We ran PBEsol+D3(BJ) on tetragonal C₄H₁₂F₂CuN₂₀ (P4nc, no. 104) and found that its magnetic moment is 0.0 μB per atom.